Computed values

formula; symmetry; functional; EFG Vzz (Ga) [×10²¹ V/m²]; gallium electric field gradient (EFG) asymmetry parameter; magnitude of the Ga quadrupole coupling constant [MHz]; highest ν_NQR(Ga) [MHz]
Ga2Ti3Zn4; C2/m, monoclinic; DFT-r2SCAN; 5.60; 0.04; 23.2; 11.6